| crystal | space group | method | mean Bader effective charge QB of Ba [e] | mean Bader effective charge QB of Th [e] | mean Bader effective charge QB of Hf [e] | mean Bader effective charge QB of O [e] |
|---|---|---|---|---|---|---|
| Ba2ThHfO6 | I4/m, tetragonal | r²SCAN | 1.57 | 2.67 | 2.69 | -1.42 |